compound & symmetry & theory & result \\
\hline
hexagonal CaMn$_2$Al$_9$ intermetallic & No. 191 & r2SCAN meta-GGA & calcium 3d density of states at the Fermi energy per eV per calcium atom 0.12; manganese 3d density of states at the Fermi energy per eV per manganese atom 0.43; aluminum 3p density of states at the Fermi energy per eV per aluminum atom 0.11 \\
rhombohedral titanium aluminum carbide Ti$_2$AlC & No. 166 & r2SCAN meta-GGA & titanium 3d density of states at the Fermi energy per eV per titanium atom 0.47; aluminum 3p density of states at the Fermi energy per eV per aluminum atom 0.16; carbon 2p density of states at the Fermi energy per eV per carbon atom 0.034 \\
Mg3Au3Ga8 & Immm & r2SCAN meta-GGA & gold 5d density of states at the Fermi energy per eV per gold atom 0.057; gallium 4s density of states at the Fermi energy per eV per gallium atom 0.056; gallium 4p density of states at the Fermi energy per eV per gallium atom 0.18 \\
tetragonal Hf$_3$Al$_2$ intermetallic & No. 136 & r2SCAN meta-GGA & hafnium 5d density of states at the Fermi energy per eV per hafnium atom 1.25; aluminum 3p density of states at the Fermi energy per eV per aluminum atom 0.21 \\
orthorhombic YSc$_2$RhGa$_3$Ge$_2$ & No. 38 & r2SCAN meta-GGA & yttrium 4d density of states at the Fermi energy per eV per yttrium atom 0.37; scandium 3d density of states at the Fermi energy per eV per scandium atom 0.51; rhodium 4d density of states at the Fermi energy per eV per rhodium atom 0.19; gallium 4s density of states at the Fermi energy per eV per gallium atom 0.010; gallium 4p density of states at the Fermi energy per eV per gallium atom 0.13; germanium 4s density of states at the Fermi energy per eV per germanium atom 0.012 \\
tetragonal Y$_5$PtZn$_4$ intermetallic & No. 123 & r2SCAN meta-GGA & yttrium 4d density of states at the Fermi energy per eV per yttrium atom 1.10; platinum 5d density of states at the Fermi energy per eV per platinum atom 0.15; zinc 3d density of states at the Fermi energy per eV per zinc atom 0.020 \\
tetragonal ScAgBi$_2$ intermetallic & No. 123 & r2SCAN meta-GGA & scandium 3d density of states at the Fermi energy per eV per scandium atom 0.95; silver 4d density of states at the Fermi energy per eV per silver atom 0.038; bismuth 6s density of states at the Fermi energy per eV per bismuth atom 0.031; bismuth 6p density of states at the Fermi energy per eV per bismuth atom 0.40 \\
TaV8W3 & P3m1 & r2SCAN meta-GGA & tantalum 5d density of states at the Fermi energy per eV per tantalum atom 0.26; vanadium 3d density of states at the Fermi energy per eV per vanadium atom 0.54; tungsten 5d density of states at the Fermi energy per eV per tungsten atom 0.30 \\
orthorhombic Hf$_3$PN$_6$ & No. 36 & r2SCAN meta-GGA & hafnium 5d density of states at the Fermi energy per eV per hafnium atom 0.033; phosphorus 3p density of states at the Fermi energy per eV per phosphorus atom 0.003; nitrogen 2p density of states at the Fermi energy per eV per nitrogen atom 0.12 \\
FeNiP & P4/nmm & r2SCAN meta-GGA & iron 3d density of states at the Fermi energy per eV per iron atom 0.64; nickel 3d density of states at the Fermi energy per eV per nickel atom 0.13; phosphorus 3p density of states at the Fermi energy per eV per phosphorus atom 0.049 \\
monoclinic Ag$_2$AuSn$_4$ intermetallic & No. 12 & r2SCAN meta-GGA & silver 4d density of states at the Fermi energy per eV per silver atom 0.059; gold 5d density of states at the Fermi energy per eV per gold atom 0.11; tin 5s density of states at the Fermi energy per eV per tin atom 0.10; tin 5p density of states at the Fermi energy per eV per tin atom 0.40 \\
Y6Pt2Sn & Immm & r2SCAN meta-GGA & yttrium 4d density of states at the Fermi energy per eV per yttrium atom 0.78; platinum 5d density of states at the Fermi energy per eV per platinum atom 0.11; tin 5s density of states at the Fermi energy per eV per tin atom 0.028; tin 5p density of states at the Fermi energy per eV per tin atom 0.16 \\